First-principles data

LDA predicts that beta-SnSe [Cmcm] has an E − E(Pnma) of 6.19 meV per atom.

PET-OMat-S (machine-learned potential) predicts that HfSi [F-43m] has an E − E(Pnma) of 1315 meV per atom.

GFN1-xTB (tight binding) predicts that NiSi [F-43m] has an E − E(Pnma) of 51.30 meV per atom.

LAK gives CaCl2-type VO<sub>2</sub> (remark: doubtful: it includes the strain energy of another functional's geometry) an E − E(Pnma) of -30.79 meV per atom.

r²SCAN+rVV10 predicts that GeS [F-43m] has an E − E(Pnma) of 451.5 meV per atom.

MACE-MPA-0 (machine-learned potential) gives PtGe [P6<sub>3</sub>/mmc] an E − E(Pnma) of 30.84 meV per atom.

LDA predicts that rocksalt SnS [Fm-3m] has an E − E(Pnma) of 37.60 meV per atom.

r²SCAN gives CrP [Fm-3m] (remark: doubtful: it includes the strain energy of another functional's geometry) an E − E(Pnma) of -183.1 meV per atom.